DFT results

DFT-r2SCAN gives Ar at an interstitial site (Ar_i) in cobalt disilicide (space group Fm-3m, no. 225) (remark: not checked against measurements; a host atom left its site as it relaxed; may depend on the cell's size) a formation energy relative to that of Ar's most stable site (extreme Co-rich limit, where a native defect costs no energy) of 3.34 eV, a formation energy relative to that of Ar's most stable site (extreme Si-rich limit, where a native defect costs no energy) of 4.28 eV and a formation energy relative to that of Ar's most stable site (chemical potentials midway between their two extremes) of 3.81 eV.

RPBE predicts that substitutional Ar on the Al site (Ar_Al) in scandium trialuminide (space group Pm-3m, no. 221) (remark: not checked against measurements) has a formation energy relative to that of Ar's most stable site (extreme Al-rich limit, where a native defect costs no energy) of 1.72 eV, a formation energy relative to that of Ar's most stable site (extreme Sc-rich limit, where a native defect costs no energy) of 0.00 eV and a formation energy relative to that of Ar's most stable site (chemical potentials midway between their two extremes) of 0.24 eV.